orthorhombic MgCs₂ClI₃ in Immm by DFT (PBEsol) -> Debye temperature ΘD from the average sound velocity 114.9 K
orthorhombic PtLaSi₂ in Cmcm by DFT (PBEsol) -> Debye temperature ΘD from the average sound velocity 321.5 K
tetragonal Al₂PtTi in P4/mmm by DFT (PBEsol) -> Debye temperature ΘD from the average sound velocity 373.6 K
monoclinic Cr₂Ta₅ in C2/m by DFT (r2SCAN) -> Debye temperature ΘD from the average sound velocity 275.4 K